Calculated properties

Within HSE06, a B–vacancy defect pair (B_Ga–V_Ga) in hexagonal GaN (charge 0, spin 3/2, about C1 symmetry, nucleus: Ga with 4 N at 1.92 to 1.95 Å, 5.44 Å from the atom with the most spin) (remark: the isotropic part lacks core polarization) is found to have an isotropic hyperfine parameter a(⁶⁹Ga) of -34.1 MHz and a dipolar hyperfine coupling T(⁶⁹Ga) (A∥ = A_iso + 2T) of -0.25 MHz.

The initial uptake of MoCl5 after the inhibitor (dimethylamino)trimethylsilane (100 Pa; a layer with a one-molecule gap in each cell wherever it stays) on Ru(0001), with a full layer of H in fcc hollows versus amorphous SiO2 with 4.1 OH per nm² (precursor at 10 Pa) was studied in transition-state theory on rev-vdW-DF2//r2SCAN+rVV10 (no better than guessing on published processes) (remark: this method missed its lab check on sticking probabilities; first steps on ideal surfaces, not a film's selectivity; one patch of a glass that a learned potential made; the limits are for a further step that takes 1 s or no time; the slab has a lower form; this approach missed its lab check on selectivity), where its lower limit of log10 of the uptake rate on H-covered Ru over that on SiO2 (250 °C) equals -2.9 and its upper limit of log10 of the uptake rate on H-covered Ru over that on SiO2 (250 °C) equals 4.4.